Calculated properties

Calculations on the reaction Co(iPr-amd)2(g) + 5 SiH2Cl2(g) → CoSi2(s) + 3 SiCl2(g) + 6 C2H2(g) + 4 HCN(g) + 12 H2(g) + 4 HCl(g) (iPr-amd: N,N'-diisopropylacetamidinate) with ωB97M-V with measured sublimation enthalpies and rev-vdW-DF2's formation energy of the solid (remark: this method missed its lab check) yield a heat of reaction at 298 K (ΔH) of 27.92 eV.
With DD-RSH-CAM, we obtain for an As atom occupying an Al lattice site (AsAl) in GaAl3P4 in P-43m, no. 215 (ordered alloy) a shortest As–P separation, defect charge +2 of 2.34 angstrom and a displacement of As from the lattice site in charge state +2 of 0.01 angstrom.
With r2SCAN+rVV10, we obtain for the band of the antisymmetric Al-N stretch of NH bonded to three Al (one mode per cell) at the reacting site after the step N-H* + HfCl4 → N-HfCl3* + HCl on AlN(10-10) passivated with one NH2 group on every outermost Al and one H atom on every outermost N (0.9 nm² supercell) (remark: noisy force constants; the product may have lower forms; less sure, as it couples to atoms that were held) a share of the assigned vibration in the band of 75 %.
With r2SCAN with HSE06 band edges, we obtain for Sn on Al's site in luzonite Ga3AlAs4 in P-43m (an ordered alloy) (remark: this method missed its lab check) a maximum stable charge state of 1 e and a minimum stable charge state of 0.00 e.
Calculations on an adsorbed Co monomer on a pseudomorphic Pt double layer on Ir(111) with transition-state theory on RPBE with r2SCAN+rVV10's prefactor (remark: not checked against measurements; the added element's arrangement is assumed; only a scale, as the barrier is under 3 kT) yield a per-path rate constant for hopping in the lowest-barrier direction at 400 °C of 1.4e+11 s⁻¹.
With optB86b-vdW on r2SCAN geometries, we obtain for dissolved Ca in Ag in Fm-3m (remark: the same calculation in r2SCAN missed its lab check on differences between solutes) an equilibrium vacancy-mechanism diffusion activation energy Q, measured from its lowest-energy site of 1.39 eV.
Calculations on molybdenum hemicarbide in Pbcn, no. 60 (ζ-Fe2N structure type, a < c < b setting, uniaxial tensile stress along [100] with all other stress components relaxed to zero) with r2SCAN yield a volume change at 1% tensile strain of 0.3 %, a volume change at 2.5% tensile strain of 0.8 %, a volume change at 5% tensile strain of 1.6 %, a volume change at 7.5% tensile strain of 2.3 %, a volume change at 10% tensile strain of 3.2 % and a volume change at 12.5% tensile strain of 4.2 %.
With HSE06, we obtain for F on O's site next to Nb on Hf's site in monoclinic HfO2 in P21/c (charge +1, spin 1/2, on the O site with 3 Hf at a mean 2.08 Å, about C1 symmetry, nucleus: Hf with 7 O at 2.04 to 2.28 Å, 3.47 Å from the atom with the most spin) a ∫(ρ↑ − ρ↓) dV over the atom's Voronoi cell of 0.002 electrons and an atomic d spin population ρd (PAW sphere) of 0.002 electrons.
With DD-PBE0 on HSE06 geometries, we obtain for the complex formed by a P atom occupying a N lattice site and a Fe atom occupying a Ga lattice site (PN–FeGa) in gallium mononitride (charge +1, spin 2, about C3v symmetry, nucleus: Ga with 4 N at 1.96 Å, 5.58 Å from the atom with the most spin) (remark: may be spin-contaminated) a CQ(⁶⁹Ga) of 0.04 MHz and a ∫(ρ↑ − ρ↓) dV over the atom's Voronoi cell of 0.000 electrons.
Calculations on the complex formed by a Mg atom occupying a Si lattice site and a Ge atom occupying a Si lattice site (MgSi–GeSi) in β-trisilicon tetranitride (charge -1, spin 1/2, about Cs symmetry, nucleus: Si with 4 N at 1.72 to 1.74 Å, 3.41 Å from the atom with the most spin, mean of 2 alike) with DD-PBE0 on HSE06 geometries yield a ∫(ρ↑ − ρ↓) dV over the atom's Voronoi cell of 0.000 electrons.
With LAK with a full core hole on r2SCAN geometries, we obtain for an O atom (neighbours In at 2.10 Å (which has 6 O), In at 2.19 Å (5 O), In at 2.21 Å (5 O), In at 2.27 Å (6 O)) in amorphous indium-zinc oxide (5:1 In:Zn) (defect-free, melt-quenched sample 7, broadened by 1 eV, energy scale aligned to the experimental peak of ZnO) (remark: such values missed their lab check; a learned potential made the glass) an O K-edge absorption threshold (taken at a cross-section of 0.25 Mb) of 531.35 eV, a centre of gravity of the oxygen K-edge X-ray absorption spectrum over 528–548 eV of 538.63 eV, a position of the 1st of 4 absorption peaks at the O K edge of 532.7 eV, a hν at the 2nd of 4 O K-edge absorption maxima of 537.4 eV, an oxygen K-edge NEXAFS peak position (3rd peak out of 4) of 540.1 eV and a position of the 4th of 4 absorption peaks at the O K edge of 543.5 eV.
With rev-vdW-DF2, we obtain for an ordered monolayer of the phosphonic acid C11H23O3P (R-PO(OH)2 → RPO3H* + H*, R = undec-10-enyl, H* on a surface anion) on bare rutile TiO2(110) (Γ = 5.23 molecules nm⁻², 2/cell) (remark: this kind of calculation missed its lab check; sensitive to the slab's thickness; such changes were mostly too negative; not every molecule is bonded to the surface; protons moved, so the layer isn't quite the equation's product) a Φ_coated − Φ_uncoated (step in E_vac at zero band bending) of -1.16 eV.
With a mean-field microkinetic model on optB88-vdW//rev-vdW-DF2 (worse than guessing on published processes), we obtain for the thermal ALD cycle Ni(CO)4 → purge → Al(CH3)2Cl → purge → H2 → purge for NiAl on the Al-terminated (100) surface of NiAl (doses: 10 Pa for 2 s then 100 Pa for 10 s then 100 Pa for 10 s, with 5 s purges) (remark: this model missed its lab check; growth from the precursor alone may be false; the model has no sink for the precursor's carbon, so any that stays limits growth; saturation is unsure, as dense layers rebuild the surface; no growth of NiAl, with solid C favoured; that may be false, as this functional puts deposition too far uphill; the precursor alone deposits more if its residues can form a compound; not yet steady) a net Al GPC at 200 °C of 0.12 atoms/nm² and a net Ni GPC at 200 °C of 0.00 atoms/nm².
With r2SCAN, we obtain for F_i migration in molybdenum monocarbide in P-6m2, no. 187 (migration through the C site with F kicking out its occupant, at the energy maximum of the 3D diffusion pathway, F adjacent to 4 Mo and 3 C, off-lattice host C) a QTAIM atomic charge q(F) of -0.76 e and a F Bader volume of 7.1 Å3.
With HSE06 on r2SCAN geometries, we obtain for a Ga atom (neighbours O at 1.85, 1.94, 1.97, 1.99 and 2.04 Å; nearest metal Ga at 2.84 Å; 4.25 Å from the defect) at an O vacancy with one H 3.6 Å away (charge 0; as H on metal; the missing O was bonded to 3 In and 1 Ga; the metals nearest to the vacant site are Zn at 1.7 Å, Ga at 1.8 Å, In at 2.5 Å, Zn at 2.9 Å and Zn at 3.5 Å) in amorphous oxide with a metal composition of In:Ga:Zn = 3:1:2 (remark: a learned potential made the glass; this form is never the stable one in HSE06) a local s spin magnetization inside the PAW sphere of 0.002 electrons, a p spin population ρp inside the atom's PAW sphere of 0.002 electrons and a spin-up minus spin-down d occupation in the atom's PAW sphere of 0.000 electrons.
With PBEsol ΔSCF on r2SCAN+rVV10 geometries, we obtain for a C atom (in C3H9Si; bonded to 3 H and Si; one of 3 alike) of the adsorbed product of the step Ge-H* + SiMe3(NMe2) → Ge-SiMe3* + HNMe2 on H-capped Ge(111) with H bonded 1:1 to the top-layer Ge atoms (adsorbed at an areal density of 0.80/nm²) (remark: not checked against measurements; the product may have lower forms) a C 1s binding energy shift vs. C bound to 3 H and Si in gas-phase DMATMS of -0.98 eV.